MoSi2 [I4/mmm, no. 139], decohesion at a (001) layer of copper atoms substituting for molybdenum, C11b structure with 2.44 Cu atoms per nm² (equivalently 1 per 4 2D primitive cells), neutral cell, separation between planes 1.33 Å apart, both cleavage faces terminated by Si by r²SCAN (remark: not checked against measurements) → rigid ΔW_sep per Cu atom (doped minus pure crystal) -2.09 eV, σ_max of the rigid traction–separation curve 30.9 GPa, peak traction change Δσ_max/σ_max,0 relative to the pure crystal -12.6 %